Calculations on Y2Te3 in Fddd with HSE06 yield a density of 5.295 g/cm³, a mean distance to the nearest neighbour of 3.068 Å, a lattice constant a of 8.753 Å, a lattice constant b of 12.31 Å, a lattice constant c of 26.11 Å and a mean distance from the Te site to its 4 nearest neighbours of 3.074 Å. With LDA, we obtain for WInAl₂ in I4/mmm a density of states within about 0.2 eV of the Fermi level of 0.730 states/eV per atom and a mean Fermi velocity of 2.649 10⁵ m/s. Calculations on ordered Ga₀.₇₅Al₀.₂₅N in Cm with GGA-PBEsol (remark: doubtful) yield a static permittivity of 12. With r²SCAN, we obtain for Pb2SSe in I41/amd (remark: without LO-TO splitting) a top optical phonon of 175 cm⁻¹. With r²SCAN, we obtain for TaVIr₆Al₄ in I4/mmm a lowest optical phonon at the zone centre (negative if imaginary) of 87.18 cm⁻¹. Calculations on ordered Ba₁.₅Sr₀.₅GeSe₄ in Pm with GGA-PBEsol (remark: doubtful) yield a mean electron mass of 0.36 electron masses. With SevenNet-0 (machine-learned potential), we obtain for Na2TlInF6 in R3 a bulk modulus of 29 GPa. Calculations on GeSbS3 in R-3 with LDA yield a calculated smallest direct gap of 0.233 eV. With GGA-PBEsol, we obtain for KInO₂ in P6₃/mmc an energy of formation of -1.7 eV per atom. With r²SCAN, we obtain for Sc₂SbS in P6̄m2 a resistivity at 300 K of 33 μΩ cm. Calculations on TiNbTa₄ in F4̄3m with MS1 yield a density of states within about 0.2 eV of the Fermi level of 1.558 states/eV per atom. Calculations on LiNbIrGa in F4̄3m with GGA-PBEsol yield a calculated band gap of 0.4 eV.